First-principles data

r²SCAN predicts that MgSSe2TeZn3 (space group Pm) has a static dielectric constant of 9.0. PET-OMat-S (machine-learned potential) predicts that BaCaSSe3Sr2 (space group Pm) has a Voigt–Reuss–Hill shear modulus of 26.55 GPa, an E_Hill of 65.79 GPa, a maximum phonon frequency at Γ (simulation cell) of 213.3 cm⁻¹, a ΔE_mix vs. P2/m BaSr2CaSe4 and P2/m BaSr2CaS4 of 10.86 meV atom⁻¹, a VRH Poisson's ratio of 0.239 and a polycrystalline longitudinal sound velocity of 4.305 km/s.